DFT results

DFT-LDA predicts that orthorhombic Ti-Ta-Co-Al compound Ti2TaCo6Al3 (Pmm2, No. 25) has a magnetic moment per atom of 0.00 μB per atom.